First-principles data

Task: estimate the r2SCAN+rVV10//rev-vdW-DF2 result for RhCl(PF3)2 adsorbed on Rh(111) precovered with 15.9 Zn per nm² (1.57 nm² cell) (remark: the same calculation in rev-vdW-DF2 missed its lab check on clean surfaces; it may split as it lands; the slab's lower magnetic state isn't used).
Answer: adsorption energy (negative if bound) -2.92 eV and change in adsorption energy from the clean surface (positive if weaker) 0.94 eV